Crystal  Symmetry  Theory  Result
Ti6Mn5Rh  Immm  r2SCAN  (ρλ)_max (worst transport axis) 13.4 ×10⁻¹⁶ Ω m²; spin polarization of the current -27 %
HfFeP  P-62m  r2SCAN  (ρλ)_max (worst transport axis) 75.4 ×10⁻¹⁶ Ω m²
MgZrRh  Pnma  r2SCAN  (ρλ)_max (worst transport axis) 20.0 ×10⁻¹⁶ Ω m²
Ba6Ag5Ge  Immm  r2SCAN  (ρλ)_max (worst transport axis) 32.9 ×10⁻¹⁶ Ω m²
CaPt2As2  P4/nmm  r2SCAN  (ρλ)_max (worst transport axis) 32.8 ×10⁻¹⁶ Ω m²
Ca5YbO6  C2/m  r2SCAN  (ρλ)_max (worst transport axis) 218 ×10⁻¹⁶ Ω m²
Nb5S2  I4/mmm  r2SCAN+rVV10  (ρλ)_max (worst transport axis) 27.9 ×10⁻¹⁶ Ω m²
Au4Zn3Al  I4/mmm  r2SCAN  (ρλ)_max (worst transport axis) 10.4 ×10⁻¹⁶ Ω m²